Computed values

1. Ti1 V5 in No. 12, Ti-site Zr (Zr_Ti), 1 in 4: PET-OMAD-S (machine-learned potential) substitution energy 0.50 eV
2. LiBr in P42/mnm, S substituting for Br, 1 in 16: r2SCAN substitution energy 2.84 eV